{"formula": "PbTe", "sg": "Fm-3m", "case": "cleavage on the (100) plane, cut between atomic planes 3.27 Å apart, with Pb and Te outermost on both sides", "xc": "r2SCAN+rVV10 on r2SCAN geometries", "remark": "not checked against measurements", "relaxed work of separation (both faces together, in the 1×1 cell) [J/m²]": 0.681, "rigid work of separation (both faces together, unrelaxed) [J/m²]": 0.792, "peak traction (in rigid separation, estimated at r2SCAN's peak opening) [GPa]": 4.71}
{"formula": "aqueous conversion of [Hf(C6H5O7)(OH)2(H2O)2]⁻ (capped trigonal prismatic, singlet, ligand bound by 1 alcohol O and 2 carboxyl O, protonated at carboxyl O) to [Hf(C6H6O7)(OH)3(H2O)]⁻ (octahedral, singlet, ligand bound by 1 alcohol O and 1 carboxyl O, protonated at carboxyl O ×2)", "case": "balanced by liquid water; ligand, in any protonation state: citrate", "xc": "ωB97M-V/SMD//B3LYP-D4 with 12 explicit outer waters and a learned potential's vibrations", "remark": "not checked against measurements; unsure by about 10 kJ/mol", "standard Gibbs energy change at 25 °C [kJ/mol]": 24.0}
{"formula": "N at the Σ11 (332)[1-10] symmetric tilt grain boundary of fcc Cu", "case": "1.20 nm² per solute atom", "xc": "RPBE", "remark": "only its sign in r2SCAN was checked against measurements", "Rice-Wang change in the work of separation per solute atom (negative if embrittling) (solute at its most stable site on either fracture surface) [eV]": -0.36}
{"formula": "α-quartz SiO2", "case": "P at the Si position next to P at the Si position (P_Si–P_Si), charge +1, spin 1/2, about C1 symmetry, nucleus: P with 4 O at 1.56 to 1.93 Å, part of the defect and with the most spin", "xc": "DD-PBE0 on HSE06 geometries", "remark": "this charge is never the stable one; the isotropic part lacks core polarization", "isotropic ³¹P hyperfine coupling a [MHz]": 3772, "axial ³¹P hyperfine coupling b (A∥ = a + 2b) [MHz]": 166}
{"formula": "zinc-blende InP", "sg": "F-43m", "case": "C on In's site, neutral, 1 unpaired electron, C relaxed off the site", "xc": "HSE06 (partly with r2SCAN force constants) + T-matrix", "remark": "not checked against measurements; leaves out scattering by the defect's spin or reorientation", "resonant phonon-scattering frequency [THz]": 3.1}
{"formula": "isolated slab of 6 cation layers cleaved from bulk brookite TiO2 parallel to (001)", "case": "5 adsorbed H2O per face per 50 Å² surface unit cell, indices based on a 9.2 × 5.4 × 5.1 Å unit cell", "xc": "r2SCAN on r2SCAN+rVV10 geometries", "remark": "the same calculation in r2SCAN+rVV10 missed its lab check", "surface energy (mean of both faces, relative to the crystal and free H2O at 0 K) [J/m2]": -0.45, "energy change from the bare film (per H2O taken up, negative if favorable) [eV]": -0.992}
{"formula": "dissociative electron capture by gaseous As2H4 to give AsH2⁻ and AsH2", "case": "parent molecule: diarsane", "xc": "r2SCAN-D4//ωB97X-D3(BJ)", "remark": "not checked against measurements", "thermochemical threshold energy at 0 K [eV]": 0.83}
{"formula": "hydroxylated m-HfO2(-111) with terminal and bridging OH coverages of 2.3 and 2.3 nm⁻²", "case": "C atom (bonded to H, N and C; one of 2 alike) of intact adsorbed pyridine, at a coverage of 0.76/nm²", "xc": "r2SCAN ΔSCF on r2SCAN+rVV10 geometries", "remark": "its lab check passed, but had no case like this", "core-level C 1s binding energy (from the vacuum level of the adsorbate-free surface, calibrated to one measured line) [eV]": 291.36}
{"formula": "4-layer WS2 nanosheet with AbA–BcB–AbA–BcB interlayer registry", "case": "stacking listed bottom to top, anions in uppercase, symmetric dual-gate doping, electronic temperature 300 K, fixed atomic positions", "xc": "r2SCAN+rVV10", "remark": "not checked against measurements", "share of the carriers on layer 1 from the bottom with 3×10¹³ holes per cm²": 0.17, "share of the carriers on layer 2 from the bottom with 3×10¹³ holes per cm²": 0.34, "share of the carriers on layer 3 from the bottom with 3×10¹³ holes per cm²": 0.30, "share of the carriers on layer 4 from the bottom with 3×10¹³ holes per cm²": 0.19, "share of the carriers on layer 1 from the bottom with 1×10¹³ holes per cm²": 0.12, "share of the carriers on layer 2 from the bottom with 1×10¹³ holes per cm²": 0.40}
{"formula": "gas-phase reaction Al(dmae)3 → Al(dmae)2 + dmae", "case": "dmae: 2-dimethylaminoethoxo", "xc": "ωB97M(2)//PBE0-D3(BJ)", "remark": "not checked against measurements", "bond dissociation enthalpy at 298 K [kJ/mol]": 517.3}
{"formula": "a free-standing (-101) film of 8 cation layers cut from monoclinic (P21/c) Hf0.5Zr0.5O2", "case": "Hf and Zr in alternate planes, with 3 × (O replaced by NH) on each face per 35 Å² cell", "xc": "r2SCAN+rVV10", "remark": "not checked against measurements; sensitive to the arrangement of H", "magnitude of the difference between its faces' vacuum levels [eV]": 0.01, "change in ionisation energy from the bare film (from the bulk band edge, mean of both faces) [eV]": -1.24}
{"formula": "a Si vacancy near the interface of pseudomorphic Si0.75Ge0.25 on Si(001)", "case": "2.1 Å into the Si0.75Ge0.25 from interface 1, at a site bonded to 4 Si", "xc": "HSE06", "remark": "one site in one model; a nearby site is lower; a lower state of another sort isn't counted; this method missed its lab check", "effective correlation energy U (charge +1) [eV]": 0.03, "effective correlation energy U (charge 0) [eV]": 0.75, "effective correlation energy U (charge -1) [eV]": 0.09}